Computed values

| Formula | Space group | System | Functional | Remark | Result |
|---|---|---|---|---|---|
| In2O3 in the amorphous phase | - | O atom (bonded to 3 In; 3.21 Å from the defect) at an O vacancy with one H 3.3 Å away (charge -1; as H on metal; the missing O was bonded to 3 In; the metals nearest to the vacant site are In at 1.4 Å, In at 1.9 Å, In at 2.3 Å, In at 3.1 Å and In at 3.8 Å) | HSE06 on r2SCAN geometries | such values missed their lab check; a learned potential made the glass; metals trap two of the electrons, and in HSE06 such forms are almost never as stable as charge +1 | ¹⁷O quadrupole coupling C_Q (eQV_zz/h) 4.92 MHz |
| initially clean Si(100)-p(2×2) with buckled dimers after adsorption of 6.8 N atoms per nm² | - | reaction NH3(g) → N(surface) + 3/2 H2(g), 1.18 nm² cell | rev-vdW-DF2//r2SCAN+rVV10 | r2SCAN+rVV10 missed its lab check on metals; a rebuilt layer, which a real surface needn't reach | mean energy of reaction for building up this coverage from zero -0.38 eV |
| O interstitial (O_i) near the interface, o-Hf0.5Zr0.5O2(100) on a-SiO2 | - | 0.2 Å into the orthorhombic Hf0.5Zr0.5O2 from interface 1, bonded to 1 Hf + 2 Zr at charge +1, bonded to 1 Hf + 2 Zr at charge -2 | HSE | one site in one model; the defect moves or rebonds away from this site; this method missed its lab check | effective correlation energy U_eff at charge state 0 0.95 eV; effective correlation energy U_eff at charge state -1 -1.56 eV |
| indium gallium oxide (amorphous, 3 In per 1 Ga) | - | O atom (of a hydroxyl; neighbours Ga at 1.95 Å (which has 6 O), In at 2.18 Å (6 O); H at 0.984 Å; 0.98 Å from the defect) at two interstitial H from a split H2 (charge 0; as one H on metal and a hydroxyl; the metals nearest to either H are In at 1.9 Å, In at 2.4 Å, Ga at 2.4 Å, In at 2.5 Å and In at 2.9 Å) | r2SCAN ΔSCF | a learned potential made the glass | O 1s binding energy relative to the average for oxygen in the defect-free film 1.16 eV |
| 4H-silicon carbide | - | Si-site Mg next to interstitial F, 4H polytype, charge 0, spin 1/2, on the quasi-cubic site of Si, about Cs symmetry | PBEsol on HSE06 geometries | - | integrated spin density summed over all C sites 0.87 electrons; integrated spin density summed over all F sites 0.02 electrons; integrated spin density summed over all Mg sites 0.04 electrons; integrated spin density summed over all Si sites 0.07 electrons |
| indium gallium oxide (amorphous, 1 In per 2 Ga) | - | O atom (bonded to 1 In and 2 Ga; 3.36 Å from the defect) at interstitial H (charge -1; as a hydroxyl; nearest metals Ga at 2.4 Å, Ga at 2.5 Å, Ga at 2.8 Å, In at 2.9 Å and In at 3.2 Å) | r²SCAN | not checked against measurements; a learned potential made the glass; metals trap two of the electrons, and in HSE06 such forms are almost never as stable as charge +1; includes a lasting rearrangement of the glass; without the cell's charged background, about 0.2 eV higher per unit of positive charge; with the core hole its sign may differ | O 1s XPS binding energy shift (initial-state approximation) referenced to the mean of all O sites in the defect-free film 0.14 eV; initial-state O 1s core-level binding energy shift relative to the same atom in the defect-free structure 0.01 eV |
| hydroxylated α-Al2O3(1-102), with 4.1 terminal OH and 4.1 bridging OH per nm² | - | C atom (bonded to 3 H and C; 1.6 Å above the adsorbate-free surface's top heavy atom) of intact adsorbed acetylacetone (enol), coverage 0.82 per nm² | HSE06 ΔSCF on r2SCAN+rVV10 geometries | at best metastable, as a reacted form is lower | C 1s core-level binding energy (CLBE, from the surface's pre-adsorption vacuum level, aligned to one measured peak) 290.24 eV |
| ruthenium (0001) bearing a complete H adlayer in the fcc positions | - | N atom (in a molecule with no bond to the surface; bonded to 2 H and C) of intact adsorbed aniline, coverage 0.99 per nm² | PBEsol ΔSCF on r2SCAN+rVV10 geometries | its lab check passed, but had no case like this | N 1s core-level binding energy relative to EF (calibrated against one experimental peak) 399.00 eV |
| aluminum nitride (AlN) | No. 186 | ordered Bi-for-N substitution (1 per 8 N sites), wurtzite structure, neutral Al8N7Bi cell of symmetry P3m1, in tension along [0001], other stresses relaxed | r²SCAN | - | ε_trans (⊥ load, ⊥ [2-1-10]) at ε_axial = +1% -0.2 %; ε_trans (⊥ load, ⊥ [2-1-10]) at ε_axial = +2.5% -0.5 %; ε_trans (⊥ load, ⊥ [2-1-10]) at ε_axial = +5% -0.9 %; ε_trans (⊥ load, ⊥ [2-1-10]) at ε_axial = +7.5% -1.2 %; ε_trans (⊥ load, ⊥ [2-1-10]) at ε_axial = +8.8% -1.4 %; ε_trans (⊥ load, ⊥ [2-1-10]) at ε_axial = +9.4% -1.5 % |
| reaction AlI* → Al* + I* on Al/Cu-terminated θ-CuAl2(101) | - | - | harmonic transition-state theory on optB88-vdW//rev-vdW-DF2 | the same calculation in rev-vdW-DF2 missed its lab check on barriers | decadic logarithm of the forward rate coefficient in s⁻¹ at 200 °C 9.6; decadic logarithm of the forward rate coefficient in s⁻¹ at 300 °C 10.1; decadic logarithm of the forward rate coefficient in s⁻¹ at 400 °C 10.4; base-10 logarithm of the per-site reverse rate constant in s⁻¹ at 300 °C and unit coverages 8.8; common logarithm of the reaction probability per molecule striking the surface from the gas at 300 °C 0.0 |
| hexagonal AlN (P63mc) with Te substituting for 2.78% of the N atoms (1.3×10²¹ cm⁻³) | - | periodic array of neutral dopants, at the undoped r2SCAN lattice, site symmetry m | r²SCAN | not checked against measurements | average bond length around Te 2.416 Å; shortest Te nearest-neighbor distance 2.381 Å; longest Te nearest-neighbor bond length 2.466 Å; off-centre displacement of tellurium 0.13 Å; total spin moment per impurity 1 μ_B; ⟨dNN⟩ of the replaced atom in the pure host 1.891 Å |
| reaction Mo(PhEt)2* → Mo(cyclo[C(CHCH3)CHCHCHCHCH])(PhEt)* + H* on Mo(321) precovered with 5.4 CO per nm² | - | 1.67 nm² cell, PhEt: ethylbenzene | harmonic transition-state theory on rev-vdW-DF2 | this method missed its lab check on clean surfaces' barriers; the barrier may be too low, as DFT didn't follow the whole path; may be too fast, as any rise to the separated fragments isn't counted | log10 of the reactive uptake coefficient at 300 °C, excluding site blocking by the layer 0.0 |
| antipolar orthorhombic (Pbca) HfO2 co-doped with 6.25 cat.% Y and 6.25 cat.% Ta | - | clamped to the polar phase's (001) plane at -2% biaxial strain, in its own lowest orientation, one quasi-random Hf28Y2Ta2O64 cell | r2SCAN+rVV10 | - | volume per cation 33.10 Å^3; mean of the two in-plane normal stresses (positive in tension) 0.3 GPa |
| OH-terminated α-cristobalite SiO2(101) with 4.9 OH nm⁻² as single silanols | - | reaction O-H* + SiH2(NMe2)2 → O-SiH2(NMe2)* + HNMe2 (first ligand exchange), 1.63 nm² cell | RPBE//r2SCAN+rVV10 | not checked against measurements | binding energy of the reactant to the surface (negative if bound) 0.06 eV; energy of the separated products relative to the separated reactants for the best site identified -0.62 eV |
| rhodium silicide (RhSi) | No. 62 | vacancy-mediated Co diffusion, on Si's site, paired with a vacancy of Si, axes b < a < c | r²SCAN | - | Bader charge on Co in the most stable configuration 0.37 e; local magnetic moment on Co in the most stable configuration 2.14 μ_B; defect-induced volume change upon relaxation, lowest-energy state -4.0 Å^3; closest Co-Si contact in the lowest-energy structure 2.48 Å; closest Co-Rh contact in the lowest-energy structure 2.49 Å |
| monoclinic HfO2(-111) fluorinated to 18.3 F atoms/nm² | - | F atom (bonded to C; F-C 1.31 Å; one of 4 alike) of intact adsorbed hexafluorobutadiene, coverage 0.76 per nm² | PBEsol ΔSCF on r2SCAN+rVV10 geometries | not checked against measurements; the surface is metastable, as it has a lower form | core-level F 1s binding-energy shift relative to F bonded to C in gaseous C4F6, F-C 1.31 Å -0.62 eV |